* C$_7$H$_3$ClN$_4$ in P2$_1$/c: r2SCAN+rVV10 V/N 12 Å³ per atom
* Sr$_3$Au$_4$Sn$_2$ in C2/m: DFT (r2SCAN) average net Bader charge per Sr atom 1.43 e, average net Bader charge per Au atom -1.05 e, average net Bader charge per Sn atom -0.03 e
* K$_4$U$_3$TiN$_8$ in C2: DFT (r2SCAN) energy above hull (E$_{hull}$) 35 meV/atom, cohesive energy (E$_{coh}$) 5.09 eV/atom, calculated density 6.53 g/cc, formation energy per atom including spin-orbit coupling -1.199 eV/atom
* LaPr$_2$N$_3$ in Immm: DFT (r2SCAN) ΔE(VB1–VB2) 0.00 eV
* Na2MgCrF7 in Imma: r2SCAN+U conduction-band effective mass 11.00 m_0
* Y$_3$Au$_3$Sb$_4$ in I-43d: hybrid DFT (HSE06) computed band-gap energy 1.0 eV
* Er$_5$Au$_2$Bi in I4/mcm: DFT (r2SCAN) L* 74, CIE a* 3, colour coordinate b* 8, chroma C* 8
* YNi$_{12}$ in I4/mmm: DFT (r2SCAN) avg. Bader vol. (Y) 13.5 Å3, avg. Bader vol. (Ni) 11.7 Å3
* FeHfCl$_6$ in C2/c: r2SCAN+U+rVV10 max. atomic-sphere spin moment m$_s$ 3.61 μB
* CaCuGeO4·H2O in P21/c: DFT (r2SCAN) modulus of elasticity in shear 43.1 GPa, modulus of elasticity in tension 111 GPa, Poisson ratio 0.28, calculated density 3.86 g/cc, B 83.6 GPa, universal elastic anisotropy index 0.40
* ordered Ba$_{0.75}$Sr$_{0.25}$Zn$_2$ in P3m1: DFT (r2SCAN) width of the photon-energy range with hyperbolic dispersion 0.00 eV, absorptive part ε$_2$ of the interband dielectric function averaged from 800 to 2500 nm 41
* Li$_2$Ta$_3$N$_5$ in C2/m: DFT (r2SCAN) average net Bader charge per Li atom 0.88 e, average net Bader charge per Ta atom 2.40 e, average net Bader charge per N atom -1.79 e
* Ca$_5$MgS$_6$ in C2/m: DFT (r2SCAN) band gap pressure coefficient -37.5 meV/GPa, computed volume deformation potential of the band gap a$_V$ 2.38 eV, computed derivative of the smallest direct gap with respect to ln V 1.48 eV, B 63.5 GPa
* Pr$_3$Sn$_5$ in Cmcm: DFT (r2SCAN) σ$_{abs}$/V for a small spherical nanoparticle in water at λ = 400–700 nm 12 μm²/μm³, σ$_{abs}$/V for a small spherical nanoparticle in water at λ = 700–1350 nm 4.6 μm²/μm³
* SrCrO4 in I41/a: DFT (r2SCAN) ΔE(VB1–VB2) 0.00 eV
* Ti$_{10}$CuSn$_6$ in P-31m: DFT (r2SCAN) log-log slope of magnetic moment versus volume 3.87, B 111 GPa